low-density a-InGaZnO4 (ρ = 4.75 g/cm³), In atom (neighbours O at 2.04, 2.05, 2.12, 2.22 and 2.30 Å; nearest metal Ga at 2.89 Å; 3.99 Å from the defect) at an O vacancy holding one H (charge 0; as H on metal; the missing O was bonded to 2 In and 1 Ga; nearest metals Ga at 1.8 Å, In at 2.0 Å, In at 3.0 Å, Zn at 3.1 Å and In at 3.8 Å) by HSE06 on r2SCAN geometries (remark: not checked against measurements; a learned potential made the glass; this method's Ga and In couplings were 30 to 70% too small in two measured radicals; the isotropic part lacks core polarization; this form is never the stable one in HSE06) → ¹¹⁵In isotropic hyperfine coupling constant -16.2 MHz, ¹¹⁵In hyperfine coupling tensor principal component (smallest in magnitude) -14.6 MHz, principal ¹¹⁵In hyperfine coupling constant of intermediate magnitude -16.7 MHz, ¹¹⁵In hyperfine coupling tensor principal component (largest in magnitude) -17.4 MHz
amorphous SiO2 with 4.1 OH groups/nm², O atom (in a molecule with no bond to the surface; bonded to P; accepting 2 H bonds from O) of intact adsorbed BuPO3H2, at a coverage of 0.69/nm² by HSE06 ΔSCF on r2SCAN+rVV10 geometries (remark: not checked against measurements; one small patch, and a learned potential made the glass; the surface is metastable, as it has a lower form) → core-level O 1s binding-energy shift (relative to O bonded to P in gaseous BuPO3H2) 0.43 eV